revPBE gives the (110) face of TiS₂ (titanium disulphide) in I-42d (t_film = 9.6 Å) (remark: doubtful: the cells may differ in a second way, such as a distortion that only some of them made, so their differences needn't come from the stated change) an electron affinity of 5.15 eV.
PBE gives the (001) face of Sc₂InN₃ in Immm (t_film = 19.2 Å) an electron affinity of 3.22 eV.
Experimentally, AgCl (Fm-3m) has an electron affinity of 3 eV. PW91 predicts that the (001) face of rock-salt silver monochloride (t_film = 21.8 Å) has an electron affinity of 4.34 eV.
HSE06 predicts that a nanosheet of LiCuBr₂ in P-4m2 (4-layer slab) has an electron affinity of 3.01 eV.
Measurements on SnO2 (phase not stated) find an electron affinity of 4.3 eV (conduction band minimum relative to vacuum). PBEsol gives the (0001) face of SnO₂ (tin(IV) oxide) in P3₁21 (t_film = 10.4 Å) an electron affinity of 5.63 eV.
LDA predicts that the (11-20) face of ScAlN₂ in R-3m (t_film = 7.6 Å) has an electron affinity of 3.37 eV.
PBE predicts that the (100) surface of ZrTiO4 in I-4m2 (7.8 Å film) has an electron affinity of 3.93 eV.
HSE06@PBE predicts that the (11-20) face of ilmenite-type magnesium metagermanate in R-3 (t_film = 9.9 Å) has an electron affinity of 3.93 eV.
PBEsol predicts that the (010) face of Al₂PAs in Cm (t_film = 9.9 Å) has an electron affinity of 4.67 eV.
PBE gives the (11-20) face of Pb₃C₂Ge in P3m1 (t_film = 4.0 Å) an electron affinity of 4.13 eV.
PBEsol+D3 predicts that the (001) surface of NaAsF6 in Fm-3m (8.1 Å film) has an electron affinity of 4.95 eV.
LDA predicts that the (11-20) surface of YAlO3 in R-3c (5.3 Å film) has an electron affinity of 2.47 eV.
HSE06 gives a nanosheet of SnBiSbTe₄ in R3m (1-layer-thick film) (remark: doubtful) an electron affinity of 4.31 eV.
PBE gives the (110) face of half-Heusler titanium cobalt antimonide in F-43m (t_film = 8.3 Å) an electron affinity of 4.07 eV.
PBE+D4 gives the (11-20) face of Na₂ClBr in R-3m (t_film = 15.9 Å) an electron affinity of 1.95 eV.
HSE06@PBE predicts that a sheet of MoSSe in Pm (1 layer) (remark: doubtful) has an electron affinity of 3.88 eV.
TPSS predicts that the (11-20) face of α-lithium aluminium oxide in R-3m (t_film = 12.7 Å) has an electron affinity of 2.08 eV.
HSE06@PBE gives the (001) face of HfSnO₄ in P2/c (t_film = 10.6 Å) an electron affinity of 3.41 eV.
SCAN gives a nanosheet of NbReS₄ an electron affinity of 4.51 eV.
LDA predicts that a nanosheet of CrSiTe₃ (chromium silicon tritelluride) has an electron affinity of 4.71 eV.
PBEsol gives the (010) face of InAlB₂Sb₄ in Cm (t_film = 8.1 Å) an electron affinity of 4.38 eV.
HSE06@PBE gives the (010) surface of AlB3N2P2 in Cm (6.1 Å film) an electron affinity of 3.51 eV.
PBEsol gives a (110)-cut slab of CdSe (cadmium(II) selenide) (roughly 8 Å in thickness, outermost Se sites occupied by S) an electron affinity of 4.90 eV.
As measured, GaSb (F-43m) has an electron affinity of 4.06 eV (approximate value). PBEsol predicts that the (10-10) face of 2H-gallium(III) antimonide (t_film = 7.6 Å) has an electron affinity of 4.08 eV.
PBE+D3(BJ) predicts that a sheet of Bi4Sb2Te9 in Cm (1 layer) has an electron affinity of 4.25 eV.
Experimentally, AlAs (zincblende, F-43m) has an electron affinity of 3.5 eV (298 K). r2SCAN gives the (11-20) face of wurtzite aluminium arsenide (t_film = 10.1 Å) an electron affinity of 3.82 eV.
LDA gives a nanosheet of MgAl₂H₈ (magnesium aluminium hydride) in P-3m1 (3-layer slab) an electron affinity of 3.53 eV.
PBEsol gives the (11-20) surface of Hg2SSe in P3m1 (6.4 Å film) an electron affinity of 4.47 eV.
LDA predicts that a (0001)-cut slab of MgTiO₃ (magnesium titanium trioxide) (roughly 9 Å in thickness, outermost Mg sites occupied by Sn) has an electron affinity of 3.23 eV.
PBEsol predicts that the (11-20) face of YSeH in P-6m2 (t_film = 3.8 Å) has an electron affinity of 4.75 eV.
PBE predicts that the (001) face of Nb₃N₅ in Cmcm (t_film = 5.2 Å) has an electron affinity of 4.88 eV.
r2SCAN predicts that the (11-20) face of InGa₂AlSb₄ in R3m (t_film = 4.4 Å) has an electron affinity of 3.74 eV.